Fr2PbBr2Cl2 (I4/mmm) / r2SCAN+rVV10 / pressure coefficient of the band gap dE_g/dP -125 meV/GPa / calculated derivative of the band gap with respect to ln V 2.37 eV / calculated direct-gap volume deformation potential aV 2.37 eV / incompressibility K 18.9 GPa
Sr2CaSnS4 (P2/m) / r2SCAN+rVV10 / pressure coefficient of the band gap dE_g/dP -99.4 meV/GPa / calculated derivative of the band gap with respect to ln V 5.76 eV / calculated direct-gap volume deformation potential aV 1.32 eV / incompressibility K 58.0 GPa
SrTa2V2O11 (Cm) / r²SCAN / pressure coefficient of the band gap dE_g/dP 28.7 meV/GPa / calculated derivative of the band gap with respect to ln V -2.31 eV / calculated direct-gap volume deformation potential aV -2.31 eV / incompressibility K 80.6 GPa
AlTaVO6 (P42nm) / r2SCAN+U / pressure coefficient of the band gap dE_g/dP 0.0 meV/GPa / calculated derivative of the band gap with respect to ln V 0.00 eV / calculated direct-gap volume deformation potential aV 0.01 eV / logarithmic volume derivative of the magnetic moment 0.46 / incompressibility K 247 GPa
CdAs (Pbca) / r²SCAN / pressure coefficient of the band gap dE_g/dP 18.7 meV/GPa / calculated derivative of the band gap with respect to ln V -1.09 eV / calculated direct-gap volume deformation potential aV -2.26 eV / incompressibility K 58.2 GPa
NiPtF6 (R-3) / r2SCAN+U / pressure coefficient of the band gap dE_g/dP 31.7 meV/GPa / calculated derivative of the band gap with respect to ln V -1.48 eV / calculated direct-gap volume deformation potential aV -1.52 eV / logarithmic volume derivative of the magnetic moment -0.02 / incompressibility K 46.7 GPa
Zn2Pd3O8 (C2/m) / r²SCAN / pressure coefficient of the band gap dE_g/dP 13.7 meV/GPa / calculated derivative of the band gap with respect to ln V -1.95 eV / calculated direct-gap volume deformation potential aV -1.62 eV / incompressibility K 142 GPa
C24H24MnN6O4 (P-1) / r2SCAN+rVV10 / pressure coefficient of the band gap dE_g/dP -16.1 meV/GPa / calculated derivative of the band gap with respect to ln V 0.24 eV / calculated direct-gap volume deformation potential aV 0.12 eV / logarithmic volume derivative of the magnetic moment 0.00 / incompressibility K 15.2 GPa
Rb3Fe2S4 (Pnma) / r2SCAN+rVV10 / pressure coefficient of the band gap dE_g/dP 10.9 meV/GPa / calculated derivative of the band gap with respect to ln V -0.30 eV / calculated direct-gap volume deformation potential aV -0.43 eV / logarithmic volume derivative of the magnetic moment 0.14 / incompressibility K 27.3 GPa
C10H12ClN3O (P-1) / r2SCAN+rVV10 / pressure coefficient of the band gap dE_g/dP -61.6 meV/GPa / calculated derivative of the band gap with respect to ln V 0.86 eV / incompressibility K 14.0 GPa
K2MnVF6 (Fm-3m) / r2SCAN+U / pressure coefficient of the band gap dE_g/dP 15.0 meV/GPa / calculated derivative of the band gap with respect to ln V -1.11 eV / calculated direct-gap volume deformation potential aV -1.37 eV / logarithmic volume derivative of the magnetic moment 0.08 / incompressibility K 73.9 GPa
MgV(CO3)2 (R-3) / r2SCAN+U / pressure coefficient of the band gap dE_g/dP -26.8 meV/GPa / calculated derivative of the band gap with respect to ln V 3.10 eV / calculated direct-gap volume deformation potential aV 2.88 eV / logarithmic volume derivative of the magnetic moment 0.06 / incompressibility K 116 GPa
BiPdSbO6 (P312) / r²SCAN / pressure coefficient of the band gap dE_g/dP -20.9 meV/GPa / calculated derivative of the band gap with respect to ln V 3.04 eV / incompressibility K 145 GPa
Tm5Re2O12 (C2/m) / r²SCAN (remark: 4f levels left out; 4f moments left out) / pressure coefficient of the band gap dE_g/dP -3.9 meV/GPa / calculated derivative of the band gap with respect to ln V 0.75 eV / calculated direct-gap volume deformation potential aV 0.72 eV / logarithmic volume derivative of the magnetic moment 0.28 / incompressibility K 191 GPa
Al3O3N (R-3m) / r²SCAN / pressure coefficient of the band gap dE_g/dP 37.5 meV/GPa / calculated derivative of the band gap with respect to ln V -8.78 eV / calculated direct-gap volume deformation potential aV -8.78 eV / incompressibility K 234 GPa
Sr2CoGaO5 (Cmc21) / r2SCAN+U / pressure coefficient of the band gap dE_g/dP -3.0 meV/GPa / calculated derivative of the band gap with respect to ln V 0.31 eV / calculated direct-gap volume deformation potential aV 0.44 eV / logarithmic volume derivative of the magnetic moment 0.02 / incompressibility K 105 GPa
Hf2Ni2GaSb (I-42d) / r²SCAN / pressure coefficient of the band gap dE_g/dP 6.6 meV/GPa / calculated derivative of the band gap with respect to ln V -0.94 eV / calculated direct-gap volume deformation potential aV -0.94 eV / incompressibility K 143 GPa
HfSe2 (R-3m) / r2SCAN+rVV10 / pressure coefficient of the band gap dE_g/dP -120 meV/GPa / calculated derivative of the band gap with respect to ln V 3.25 eV / calculated direct-gap volume deformation potential aV 0.84 eV / incompressibility K 27.1 GPa
LaHo3S6 (P21/m) / r²SCAN (remark: 4f levels left out) / pressure coefficient of the band gap dE_g/dP -37.2 meV/GPa / calculated derivative of the band gap with respect to ln V 2.88 eV / calculated direct-gap volume deformation potential aV 2.88 eV / incompressibility K 77.2 GPa
BaCuSeF (P4/nmm) / r²SCAN / pressure coefficient of the band gap dE_g/dP -8.3 meV/GPa / calculated derivative of the band gap with respect to ln V 0.50 eV / calculated direct-gap volume deformation potential aV 0.50 eV / incompressibility K 59.9 GPa
Mg4MnN4 (P-1) / r²SCAN / pressure coefficient of the band gap dE_g/dP 3.4 meV/GPa / calculated derivative of the band gap with respect to ln V -0.45 eV / calculated direct-gap volume deformation potential aV 0.15 eV / logarithmic volume derivative of the magnetic moment 0.39 / incompressibility K 132 GPa
P3BrCl14 (I4/m) / r2SCAN+rVV10 / pressure coefficient of the band gap dE_g/dP 113 meV/GPa / calculated derivative of the band gap with respect to ln V -1.71 eV / incompressibility K 15.2 GPa
CaIn2O4 (Fd-3m) / r²SCAN / pressure coefficient of the band gap dE_g/dP 38.5 meV/GPa / calculated derivative of the band gap with respect to ln V -5.27 eV / calculated direct-gap volume deformation potential aV -5.27 eV / incompressibility K 137 GPa
Cs3KTl2H6 (P-3m1) / r2SCAN+rVV10 / pressure coefficient of the band gap dE_g/dP -128 meV/GPa / calculated derivative of the band gap with respect to ln V 1.97 eV / calculated direct-gap volume deformation potential aV 1.14 eV / incompressibility K 15.4 GPa
CaYV2O6 (Pc) / r2SCAN+U / pressure coefficient of the band gap dE_g/dP -11.1 meV/GPa / calculated derivative of the band gap with respect to ln V 2.11 eV / calculated direct-gap volume deformation potential aV 2.24 eV / logarithmic volume derivative of the magnetic moment 0.33 / incompressibility K 190 GPa
Ba6Lu2W3O18 (R-3m) / r²SCAN / pressure coefficient of the band gap dE_g/dP -8.9 meV/GPa / calculated derivative of the band gap with respect to ln V 1.09 eV / calculated direct-gap volume deformation potential aV 1.15 eV / incompressibility K 122 GPa
Ag6(TeO6)(O2) (R-3) / r²SCAN / pressure coefficient of the band gap dE_g/dP -58.4 meV/GPa / calculated derivative of the band gap with respect to ln V 2.60 eV / calculated direct-gap volume deformation potential aV 2.66 eV / logarithmic volume derivative of the magnetic moment 1.42 / incompressibility K 44.5 GPa
CaPdGeO5 (C2/c) / r²SCAN / pressure coefficient of the band gap dE_g/dP 7.5 meV/GPa / calculated derivative of the band gap with respect to ln V -0.85 eV / calculated direct-gap volume deformation potential aV -1.57 eV / incompressibility K 114 GPa
Cs2PbNb6Cl18 (R-3) / r2SCAN+rVV10 / pressure coefficient of the band gap dE_g/dP -4.5 meV/GPa / calculated derivative of the band gap with respect to ln V 0.12 eV / calculated direct-gap volume deformation potential aV -0.18 eV / incompressibility K 26.8 GPa
C15H10KNO5 (P21) / r2SCAN+rVV10 / pressure coefficient of the band gap dE_g/dP -28.5 meV/GPa / calculated derivative of the band gap with respect to ln V 0.64 eV / calculated direct-gap volume deformation potential aV 0.51 eV / incompressibility K 22.5 GPa
KC6HO4Cl2·2H2O (P21/c) / r2SCAN+rVV10 / pressure coefficient of the band gap dE_g/dP -14.0 meV/GPa / calculated derivative of the band gap with respect to ln V 0.29 eV / calculated direct-gap volume deformation potential aV 0.25 eV / incompressibility K 20.7 GPa
Sn2MoO6 (P42/mnm) / r2SCAN+U / pressure coefficient of the band gap dE_g/dP 3.2 meV/GPa / calculated derivative of the band gap with respect to ln V -0.70 eV / calculated direct-gap volume deformation potential aV -0.70 eV / logarithmic volume derivative of the magnetic moment 0.20 / incompressibility K 219 GPa